{"compound": "quaternary Heusler CrFeCoGa", "space_group": "F-43m", "method": "r²SCAN", "spectral reflectance R(λ) at 450 nm [%]": 44, "spectral reflectance R(λ) at 550 nm [%]": 61, "spectral reflectance R(λ) at 633 nm [%]": 62, "spectral reflectance R(λ) at 650 nm [%]": 62}
{"compound": "chromium aluminium carbide", "space_group": "R3m, No. 160", "method": "r²SCAN", "spectral reflectance R(λ) at 450 nm [%]": 44, "spectral reflectance R(λ) at 550 nm [%]": 47, "spectral reflectance R(λ) at 633 nm [%]": 48, "spectral reflectance R(λ) at 650 nm [%]": 49}
{"compound": "LaRuGe₂Si", "space_group": "I4mm, No. 107", "method": "r²SCAN", "spectral reflectance R(λ) at 450 nm [%]": 48, "spectral reflectance R(λ) at 550 nm [%]": 55, "spectral reflectance R(λ) at 633 nm [%]": 58, "spectral reflectance R(λ) at 650 nm [%]": 58}
{"compound": "Ca₂PtGa₂", "space_group": "C2/m, No. 12", "method": "r²SCAN", "spectral reflectance R(λ) at 450 nm [%]": 45, "spectral reflectance R(λ) at 550 nm [%]": 54, "spectral reflectance R(λ) at 633 nm [%]": 54, "spectral reflectance R(λ) at 650 nm [%]": 54}
{"compound": "SrRh₆GeAs₃", "space_group": "P6̄m2, No. 187", "method": "r²SCAN", "spectral reflectance R(λ) at 450 nm [%]": 54, "spectral reflectance R(λ) at 550 nm [%]": 51, "spectral reflectance R(λ) at 633 nm [%]": 52, "spectral reflectance R(λ) at 650 nm [%]": 53}
{"compound": "Nb₄AuC₂", "space_group": "Cmcm, No. 63", "method": "r²SCAN", "spectral reflectance R(λ) at 450 nm [%]": 48, "spectral reflectance R(λ) at 550 nm [%]": 51, "spectral reflectance R(λ) at 633 nm [%]": 56, "spectral reflectance R(λ) at 650 nm [%]": 56}
{"compound": "HfTiFe", "space_group": "Imma, No. 74", "method": "r²SCAN", "spectral reflectance R(λ) at 450 nm [%]": 55, "spectral reflectance R(λ) at 550 nm [%]": 60, "spectral reflectance R(λ) at 633 nm [%]": 59, "spectral reflectance R(λ) at 650 nm [%]": 59}
{"compound": "Sc₅Cu₂", "space_group": "C2/c, No. 15", "method": "r²SCAN", "spectral reflectance R(λ) at 450 nm [%]": 46, "spectral reflectance R(λ) at 550 nm [%]": 54, "spectral reflectance R(λ) at 633 nm [%]": 55, "spectral reflectance R(λ) at 650 nm [%]": 56}
{"compound": "YMg₂Pd₄Sn", "space_group": "R3̄m, No. 166", "method": "r²SCAN", "spectral reflectance R(λ) at 450 nm [%]": 47, "spectral reflectance R(λ) at 550 nm [%]": 46, "spectral reflectance R(λ) at 633 nm [%]": 63, "spectral reflectance R(λ) at 650 nm [%]": 64}
{"compound": "Er₄Rh₇Sb₆", "space_group": "Im3̄m, No. 229", "method": "r²SCAN", "spectral reflectance R(λ) at 450 nm [%]": 43, "spectral reflectance R(λ) at 550 nm [%]": 51, "spectral reflectance R(λ) at 633 nm [%]": 54, "spectral reflectance R(λ) at 650 nm [%]": 54}
{"compound": "Fe₂RhCu", "space_group": "Cmmm, No. 65", "method": "r²SCAN", "spectral reflectance R(λ) at 450 nm [%]": 59, "spectral reflectance R(λ) at 550 nm [%]": 60, "spectral reflectance R(λ) at 633 nm [%]": 62, "spectral reflectance R(λ) at 650 nm [%]": 62}
{"compound": "Nb5GaSb2", "space_group": "I4/mcm", "method": "r²SCAN", "spectral reflectance R(λ) at 450 nm [%]": 51, "spectral reflectance R(λ) at 550 nm [%]": 54, "spectral reflectance R(λ) at 633 nm [%]": 57, "spectral reflectance R(λ) at 650 nm [%]": 57}